Calculated properties

[DFT-LDA] SrCuGe (P63/mmc), +1.6% biaxial strain in the (11-20) plane: cell volume per atom = 22.5 Å3/atom
[GGA-PBEsol] orthorhombic In₂AlAs₂Sb (No. 44): cell volume per atom = 28.4 Å3/atom